PdAl2 (space group Fm-3m) / DFT (PBEsol) / K0 120 GPa
LaAgIn2 (space group R3m) / DFT (PBEsol) / K0 64 GPa
CsLuSeTe (space group R3m) / DFT (PBEsol) / K0 35 GPa
BAl3P3As (space group Pmm2) / DFT (PBEsol) / K0 94 GPa
VPt5 (space group Cmmm) / SevenNet-0 (machine-learned potential) / K0 228 GPa
lanthanum hafnate (space group C2/m) / DFT (PBEsol) / K0 108 GPa
CaMg2Al2Se6 (space group P1) / PET-OMat-S (machine-learned potential) / K0 30 GPa
PbHg3S2Te2 (space group Amm2) / DFT (PBEsol) / K0 43 GPa
PbCrF6 (space group R-3) / SevenNet-0 (machine-learned potential) (remark: doubtful: it relaxed to a cell whose proportions differ from the given one's by over 8%) / K0 8 GPa
TiZr4Zn3 (space group P4/mmm) / DFT (PBEsol) / K0 112 GPa
ScZrZnCd (space group I4/mmm) / DFT (PBEsol) / K0 93 GPa
Hg4ZnS3Se2 (space group R3m) / DFT (PBEsol) / K0 59 GPa
AuCuZnAl (space group P4mm) / PET-OMat-S (machine-learned potential) / K0 112 GPa
ordered TaAs1.25P0.75 (space group P1) / PET-OMAD-S (machine-learned potential) / K0 145 GPa
LiSn2I5 (space group C2) / DFT-LDA / K0 21 GPa
La2InGa (space group Fm-3m) / DFT (PBEsol) / K0 57 GPa
ordered Sr0.5Ca0.5Cu (space group Fm-3m) / PET-MAD-S 1.6 (machine-learned potential) / K0 36 GPa
Pd2InAl (space group P4/mmm) / DFT (PBEsol) / K0 148 GPa
IrAlF6 (space group R-3) / PET-OMat-S (machine-learned potential) / K0 41 GPa
Ta2Nb (space group I4/mmm) / DFT (PBEsol) / K0 200 GPa
Cu3InSnSe2 (space group R-3m) / DFT (PBEsol) / K0 55 GPa
Cr3WCu4Al4 (space group I4mm) / DFT (PBEsol) / K0 174 GPa
W2Ru3Al3 (space group Amm2) / DFT (PBEsol) / K0 237 GPa
Ca2MgS3 (space group P-3m1) / PET-OMAD-S (machine-learned potential) / K0 64 GPa